Computed values

* SrBi4S7 (Cm): r2SCAN+rVV10 hole effective mass along [010] 0.69 m_0, m_h at 7° to the (100) plane normal 0.91 m_0, hole effective mass at 7 degrees from the crystallographic c direction 1.3 m_0